Computed values

We ran DFT (r2SCAN) on L12 Pd₃Ti and found that its density of states within about 0.2 eV of the Fermi level is 0.511 states/eV per atom and its mean Fermi velocity is 2.264 10⁵ m/s.

When intermetallic LiZr₃ in P6₃/mmc is calculated with DFT (LDA) (remark: doubtful: the average over energy may be far from the value at the Fermi level itself, and can even change the other way), the density of states within about 0.2 eV of the Fermi level is 1.347 states/eV per atom.

We ran HSEsol+SOC on intermetallic NbZn₆Sn in P4/mmm and found that its density of states within about 0.2 eV of the Fermi level is 0.321 states/eV per atom.

When CuAsTe in Pmn2₁ is calculated with SG4, the density of states within about 0.2 eV of the Fermi level is 0.402 states/eV per atom.

We ran OFR2 on Ta2WGeSi5 in C2 and found that its density of states within about 0.2 eV of the Fermi level is 0.237 states/eV per atom.

We ran r2SCAN+rVV10 on NiAsTe in Pmn2₁ and found that its density of states within about 0.2 eV of the Fermi level is 0.504 states/eV per atom.

When 3R-NbSe2 in R3m is calculated with HSE06+D3(BJ), the density of states within about 0.2 eV of the Fermi level is 0.682 states/eV per atom and the mean Fermi velocity is 3.331 10⁵ m/s.

We ran DFT-PBEsol on intermetallic Ti₂WNi in Fm-3m and found that its density of states within about 0.2 eV of the Fermi level is 0.487 states/eV per atom, its mean Fermi velocity is 3.111 10⁵ m/s, its shear modulus (Hill average) is 83.94 GPa, its Young's modulus (Hill average) is 219.5 GPa, its elastic constant C11 is 303.9 GPa and its elastic constant C12 is 133.5 GPa.

When MnFe2Al3 in P4/mmm is calculated with PBEsol+SOC, the density of states within about 0.2 eV of the Fermi level is 0.960 states/eV per atom, the largest spin moment on one atom is 2.131 μB and the largest orbital moment on one atom, in size is 0.042 μB.

When GdTeSe₂O in P4/nmm is calculated with DFT (r2SCAN), the density of states within about 0.2 eV of the Fermi level is 0.134 states/eV per atom, the spin polarisation near the Fermi level is 0.12 %, the shear modulus (Hill average) is 31.12 GPa, the Young's modulus (Hill average) is 80.84 GPa, the elastic constant C11 is 131.5 GPa and the elastic constant C12 is 89.00 GPa.

We ran DFT-PBEsol on intermetallic Li₅Ag₃ in Cmmm and found that its density of states within about 0.2 eV of the Fermi level is 0.348 states/eV per atom.

When ScPd5As in P4/mmm is calculated with r2SCAN+D3(BJ), the density of states within about 0.2 eV of the Fermi level is 0.223 states/eV per atom.

When lanthanum rhodium phosphide (LaRhP) in I4₁md is calculated with r2SCAN+rVV10, the density of states within about 0.2 eV of the Fermi level is 0.522 states/eV per atom.

When intermetallic AgInSn in P4₂/mmc is calculated with hybrid DFT (HSE06), the density of states within about 0.2 eV of the Fermi level is 0.387 states/eV per atom.

When intermetallic RhAl₃ in Cmcm is calculated with DFT (LDA), the density of states within about 0.2 eV of the Fermi level is 0.366 states/eV per atom.

When lanthanum platinum phosphide (LaPtP) in I4₁md is calculated with HSE12s, the density of states within about 0.2 eV of the Fermi level is 0.318 states/eV per atom.